Calculated properties

BeAl<sub>2</sub>S<sub>4</sub> (Pmn2<sub>1</sub>) | r2SCAN | computed band gap: 4.00 eV